Calculated properties

## Bi2OS2 (Cmc21), Sb substituting for Bi (3-fold site), 1 in 12
PBEsol results
ΔE_sub: 0.22 eV

## PtIrZr2Si2 (Pmn21, orthorhombic), neutral Pt_Si defect (next to 3 Ir, 1 Pt and 5 Zr), 24-atom cell, from the pure elements
r2SCAN results
E_form: 1.58 eV